DFT results

Calculations on the AuBiO2 (110) surface in P2_1/m (d_slab = 9.2 Å) with r2SCAN+D3(BJ) yield an ionization potential (IP) of 5.86 eV.

With r2SCAN, we obtain for the (100) surface of AuAsO3 in C2/m (9.7 Å film) an ionization potential (IP) of 5.78 eV.

With PBEsol, we obtain for the (100) surface of Ag2SnS2Te in Cmc21 (6.1 Å film) an ionization potential (IP) of 5.48 eV.

With PBEsol+D3, we obtain for the MgCd2SSe2 (010) surface in Cmc2_1 (d_slab = 7.3 Å) an ionization potential (IP) of 5.97 eV.